Calculated properties

compound  case  method  result
Ni  slab cut parallel to the (10-10) plane, roughly 9 Å in thickness, outermost Ni sites occupied by Au  DFT (PBE)  average nearest-neighbor distance 2.471 angstrom; vertical distance between the top and bottom atoms 7.963 angstrom; distance from a substituted site to the nearest host atom in the film 2.652 angstrom
ordered NiGaS2Br1.5Cl0.5  atomically thin sheet  DFT (r2SCAN)  formation energy -0.65 eV per atom